Simulation summary

Compound, Case, Functional, Remark, Result
interstitial fluorine in amorphous indium gallium zinc oxide (In:Ga:Zn = 3:1:2), "site occupied as fluoride at defect charge -1, In cations 2.09, 2.30 and 2.56 Å from F, electron chemical potential at the CBM, ½F2 reference state", r2SCAN, a learned potential made the glass; not checked against measurements; one site in one model, formation energy at charge -1 -2.80 eV
CHC on O-precovered Rh(111) (6.0 O/nm²), slab cell with a surface area of 1.01 nm², r2SCAN+rVV10//rev-vdW-DF2, the same calculation in rev-vdW-DF2 missed its lab check on clean surfaces; the slab's lower magnetic state isn't used, formation energy w.r.t. CH4(g) + H2(g) 3.36 eV; change in adsorption energy relative to the clean surface (positive = weaker binding) 0.79 eV
Rh(CH3C(CH2)CH3)Cl2 adsorbed on a (110)-oriented RhAl substrate with a mixed Al/Rh terminating layer, -, r2SCAN+rVV10//rev-vdW-DF2, "the same calculation in rev-vdW-DF2 missed its lab check; some starts fell apart, so it may be short-lived", "E_form using solid Rh and CH4, HCl and H2 gases as references 0.95 eV"
interstitial O in amorphous In-Ga oxide (In:Ga = 3:1), "at a site where it rests at charge 0 as a peroxide ion, with O bonded to In at 2.20 Å, In at 2.24 Å, and O bonded to Ga at 1.89 Å, In at 2.14 Å, Fermi level at the conduction band minimum, against ½O2", DD-PBE0, "a learned potential made the glass; not checked against measurements, and a related check on crystals missed; a single hole may be bound too weakly; one site in one model", formation energy at charge -1 0.07 eV
CHNH adsorbed on Pt(111), -, RPBE//rev-vdW-DF2, the same calculation in rev-vdW-DF2 missed its lab check, "formation energy taking CH4(g), NH3(g) and H2(g) as reference states 1.92 eV"
N on O's site in amorphous InGaZnO4 of low density (5.53 g/cm³), "at an O site originally bonded to Zn at 1.82 Å, Ga at 1.90 Å, In at 2.21 Å, In at 2.49 Å, Fermi level at the conduction band minimum, against ½N2 and ½O2", HSE06 (relaxed in HSE06), "a learned potential made the glass; not checked against measurements, and a related check on crystals missed; one site in one model", formation energy at charge +1 6.49 eV; formation energy at charge 0 4.69 eV; formation energy at charge -1 3.45 eV
F occupying the oxygen site in amorphous 1:4:1 In-Ga-Zn oxide, "at an O site with original Ga–O bond lengths of 1.80, 1.81 and 2.03 Å, E_F at the CBM, referenced to ½F2 and ½O2", DD-PBE0, a learned potential made the glass; not checked against measurements; one site in one model, formation energy at charge +1 0.03 eV
CH3CO on Zn-precovered Ir(111) (15.5 Zn/nm²), slab cell with a surface area of 1.03 nm², rev-vdW-DF2, this method missed its lab check on clean surfaces, "formation energy taking CH4(g), H2O(g) and H2(g) as reference states 2.80 eV; change in adsorption energy relative to the clean surface (positive = weaker binding) 1.51 eV"
surface-bound Si(CH3)2(OC(CH3)(CHC(CH3)(O))) on Mo(110), -, optB88-vdW//rev-vdW-DF2, the same calculation in rev-vdW-DF2 missed its lab check, "formation energy ΔE_f with respect to gaseous CH4, H2O, SiH4 and H2 1.75 eV"
CCHC adsorbed on Ru(0001) precovered with 9.8 O per nm², 1.02 nm² cell, optB88-vdW//rev-vdW-DF2, the same calculation in rev-vdW-DF2 missed its lab check on clean surfaces, formation energy w.r.t. CH4(g) + H2(g) 4.59 eV; change in adsorption energy relative to the clean surface (positive = weaker binding) 1.17 eV
cyclo[C(CF3)CHC(CF3)OSiHO]* on Cu(111), -, rev-vdW-DF2, this method missed its lab check, "E_form relative to HF, CH4, H2O, SiH4 and H2 gases 7.90 eV"
H adatom on Si-precovered tetragonal MoSi2(112) (Si termination plus 14.5 Si adatoms/nm²), slab cell with a surface area of 1.24 nm², rev-vdW-DF2, this method missed its lab check on clean surfaces; the layer is metastable, formation energy referenced to gas-phase H2 -0.67 eV; change in adsorption energy relative to the clean surface (positive = weaker binding) -0.15 eV
F_O in amorphous In-Zn oxide (In:Zn = 1:2), "O site, host d(O–Zn) = 1.88, 1.92, 1.94, 2.12 Å, E_F = E_CBM, μ = ½E(F2) and ½E(O2)", DD-PBE0, a learned potential made the glass; not checked against measurements; one site in one model, formation energy at charge +1 -1.07 eV; formation energy at charge -1 0.87 eV
WHCl4(ads) on W(110), -, r2SCAN+rVV10//rev-vdW-DF2, "the same calculation in rev-vdW-DF2 missed its lab check; some starts fell apart, so it may be short-lived", formation energy referenced to solid W and gas-phase HCl and H2 -6.14 eV
CHNH on the Co/Si-terminated (100) surface of CoSi, -, r2SCAN+rVV10//rev-vdW-DF2, the same calculation in rev-vdW-DF2 missed its lab check; the slab's lower magnetic state isn't used, "formation energy taking CH4(g), NH3(g) and H2(g) as reference states 1.31 eV"
SiF2N(CH3)2 adsorbed on Co/Si-terminated CoSi2(110), -, optB88-vdW//rev-vdW-DF2, the same calculation in rev-vdW-DF2 missed its lab check, "E_form relative to CH4, NH3, SiH4, HF and H2 gases -2.67 eV"
CH3CH2CH2CH adsorbed on Si-terminated ZrSi2(021) (axes c < a < b), -, rev-vdW-DF2, this method missed its lab check, formation energy w.r.t. CH4(g) + H2(g) 2.28 eV
CHCHCHC adsorbed on Si-terminated TiSi2(111) (Strukturbericht C54), -, RPBE//rev-vdW-DF2, the same calculation in rev-vdW-DF2 missed its lab check; the surface itself rearranges, formation energy w.r.t. CH4(g) + H2(g) 5.98 eV
F_O in amorphous Ga-Zn oxide (Ga:Zn = 1:5), "at an O site with original bond lengths of 1.88 and 1.90 Å (Zn–O) and 1.98 Å (Ga–O), E_F at the CBM, relative to ½F2 and ½O2", r2SCAN, a learned potential made the glass; not checked against measurements; one site in one model; in a larger cell the conduction band may take its electrons, formation energy at charge -1 0.59 eV
F occupying the oxygen site in amorphous 3:1:1 In-Ga-Zn oxide, "at an O site with original In–O bond lengths of 2.03, 2.06 and 2.09 Å, E_F at the CBM, referenced to ½F2 and ½O2", r2SCAN, a learned potential made the glass; not checked against measurements; one site in one model; includes a lasting rearrangement of the glass, formation energy at charge -1 1.06 eV
fluorine interstitial in a-Ga2O3, "fluoride site at q = -1, F–Ga bond lengths 2.07 and 2.18 Å, Fermi level at the CBM, referenced to ½F2", HSE06, a learned potential made the glass; not checked against measurements; one site in one model, formation energy at charge -1 -3.50 eV
atomic C on the mixed Al/Co-terminated CoAl(110) surface, -, r2SCAN+rVV10//rev-vdW-DF2, the same calculation in rev-vdW-DF2 missed its lab check; the slab's lower magnetic state isn't used, formation energy w.r.t. CH4(g) + H2(g) 1.72 eV
Mo/N-terminated β-Mo2N(001) with adsorbed Mo(NH2)Br3, -, r2SCAN+rVV10//rev-vdW-DF2, the same calculation in rev-vdW-DF2 missed its lab check; may include the slab's own magnetism, "E_form using solid Mo and HBr, NH3 and H2 gases as references -7.06 eV"
C2 on the Al-terminated (110) surface of Al3Ta, -, rev-vdW-DF2, this method missed its lab check, formation energy w.r.t. CH4(g) + H2(g) 3.96 eV
CHOH on the Si-terminated (110) surface of Mo3Si, -, RPBE//rev-vdW-DF2, the same calculation in rev-vdW-DF2 missed its lab check, "formation energy taking CH4(g), H2O(g) and H2(g) as reference states 2.23 eV"
O vacancy in the vicinity of the a-InGa3Zn2O8/a-HfO2 interface, "at a depth of 4.0 Å in amorphous InGa3Zn2O8 from interface 2, with 1 Ga and 3 In nearest neighbors, E_F = E_VBM of a-InGa3Zn2O8, relative to molecular O2", HSE06, one site in one model; includes a wider rearrangement of the stack; not converged with the cell's size; not checked against measurements, formation energy of the defect with charge q = 0 2.58 eV
ScHCl2 on the Al/Sc-terminated (111) surface of Al3Sc, -, optB88-vdW//rev-vdW-DF2, the same calculation in rev-vdW-DF2 missed its lab check, formation energy referenced to solid Sc and gas-phase HCl and H2 -5.43 eV
TiCpNCl2 adsorbed on N/Ti-terminated TiN(100), -, RPBE//rev-vdW-DF2, the same calculation in rev-vdW-DF2 missed its lab check, "ΔE_f (vs. Ti(s), CH4(g), HCl(g), NH3(g), H2(g)) 2.37 eV"
SiCl2OCH(CH2N(CH3)2)(CH3) on Ni/Si-terminated NiSi(111), -, rev-vdW-DF2, this method missed its lab check, "formation energy (against CH4(g), NH3(g), H2O(g), SiH4(g), HCl(g) and H2(g)) 0.07 eV"